DFT results

r2SCAN on r2SCAN+rVV10 geometries predicts that a surface Y atom (bonded to 5 O, and to O of the adsorbate; 1.5 Å below the adsorbate-free surface's top heavy atom) beside reacted EtOH (split into C2H5O (on Y) and H (on O)) on hydroxylated bixbyite Y2O3(111) surface with 3.1 bridging OH groups per nm² (coverage 0.52 per nm²) (remark: other products may be lower) has a Bader charge on Y in the ground state of 2.22 e and a QTAIM charge of Y in the presence of the core hole, including the hole's charge of 2.53 e.
r²SCAN predicts that vacancy-mediated migration of Y in CTi in Fm-3m, #225 (on Ti's site, paired with a vacancy of Ti) has a q_Bader(Y) at the transition state of 1.60 e, a m_Y at the TS of 0 Bohr magnetons, a relaxation volume ΔV_rel at the transition state of 14.1 Å^3, a shortest Y-C interatomic distance at the saddle point of 2.27 Å and a shortest Y-Ti interatomic distance at the saddle point of 2.79 Å.
r²SCAN predicts that the O-Y pair (O_i–Y_Al) in alpha-Al2O3 in R-3c, #167 (charge 0, atom: Y with 7 O at 2.08 to 2.36 Å, part of the defect) has a ground-state Bader charge of Y of 2.18 e.